HfO2 (Pca21), N on O's site next to Sc on Hf's site, charge 0, at a 3-fold site of O, C1 symmetry, local vibrational mode: the only one, mainly a stretch of O-N by PBEsol at r2SCAN's lattice (remark: its lab check passed, but had no case like this; may lie within the host's longitudinal optical band) → harmonic wavenumber 818 cm-1
BiSbTe₃ (P2/m), iridium-on-antimony substitution, chemically ordered alloy, elemental reservoirs (Δμ_i = 0 for all species) by r2SCAN+rVV10 with HSE06 band edges (remark: an unsure finite-size correction; not checked against measurements) → formation energy with Fermi level in mid gap 0.43 eV, most stable charge with Fermi level in mid gap 0.00 e